DFT results

crystal	symmetry	functional	result
CaSc3Se4	P4/mmm	DFT (r2SCAN)	volume-normalized absorption cross section of a small nanosphere in water (400–700 nm) 19 μm²/μm³; volume-normalized absorption cross section of a small nanosphere in water (700–1350 nm) 25 μm²/μm³
tetragonal YPd9Sn2	P4/mmm	DFT (r2SCAN)	electric field gradient (EFG) V_zz at yttrium nuclei 0.68 ×10²¹ V/m²; η_Q(Y) 0.00; electric field gradient (EFG) V_zz at tin nuclei -0.87 ×10²¹ V/m²; η_Q(Sn) 0.00